ordered CdS0.5Se0.5 (space group P-4m2), biaxially strained by +1.5% in the (110) plane by HSE06 → calculated lowest direct bandgap 1.658 eV
ordered Cd0.5Zn0.5Se0.5Te0.5 (space group R3m), biaxially strained by +0.8% in the (10-10) plane by SCAN+rVV10 → energy difference ΔE with respect to the unstrained lattice 0.825 meV/atom, ⟨σ∥⟩ (tension positive) 0.746 GPa
Sc3MoRu4 (space group P4/mmm) by HSE06 → density of states within about 0.2 eV of the Fermi energy 0.346 states/eV per atom, GH 89.28 GPa, VRH Young's modulus 229.2 GPa, elastic tensor component C11 320.8 GPa, elastic tensor component C12 113.0 GPa, elastic tensor component C13 100.6 GPa
CsRbLiInH6 (space group P3m1), biaxially strained by -0.8% in the (0001) plane by PBEsol → lowest zone-center optical phonon frequency (negative if imaginary) 46.34 cm-1, average electronic part of the relative permittivity 3.813, zero-frequency electronic refractive index (directional average) 1.953, linear birefringence (e-ray index minus o-ray index) 0.080
alpha-Ta2C (space group P-3m1), -0.8% biaxial strain in the (11-20) plane by MACE-MPA-0 (machine-learned potential) → lowest zone-center optical phonon frequency (negative if imaginary) 116.8 cm-1
ordered Mg0.5Zn0.5O (space group C2/m), under uniaxial strain of -3% in the [010] direction, other dimensions fixed by MACE-MPA-0+D3(BJ) (machine-learned potential) → energy difference ΔE with respect to the unstrained lattice 8.550 meV/atom, uniaxial normal stress (compression negative) -9.691 GPa
zinc-blende BeSe (space group F-43m), biaxially strained by -0.8% in the (110) plane by r2SCAN → density 4.288 g/cm3, average nearest-neighbor distance 2.223 Å, shortest bond length from Se to its first coordination sphere 2.223 Å, longest Se bond length in the first coordination shell 2.233 Å, out-of-plane strain normal to (110) 0.384 %; vs experiment: unstrained BeSe (F-43m): density = 4.32 g/cm³
CsAsH (space group P-1) by HSE06 → mean atomic volume 30.5 Å³ per atom
TaPd2Zn (space group P4/mmm) by HSE06 → formation energy -0.55 eV per atom
Mg2LaHgP3 (space group P63/mmc), +1.2% [11-20] uniaxial strain by r2SCAN → energy difference ΔE with respect to the unstrained lattice 0.913 meV/atom, uniaxial normal stress (compression negative) 1.110 GPa
In4CN2O (space group I-42m) by PBEsol → mean atomic volume 15.9 Å³ per atom
MgPt2In (space group I4/mmm) by PET-OMat-S (machine-learned potential) → mean atomic volume 16.9 Å³ per atom
Cs2LaAgI6 (space group P-3m1) by vdW-DF3-opt1 → reciprocal of the direction-averaged inverse hole effective mass 1.003 m_0
Ca2SiSe5 (space group Cm) by r2SCAN → effective mass of electrons 0.37 m_0
CdGaAlSe3Te (space group P1) by PBEsol → effective mass of electrons 0.15 m_0
Ca3AlN (space group Pm-3m) by HSE06 → lowest zone-center optical phonon frequency (negative if imaginary) 158.1 cm-1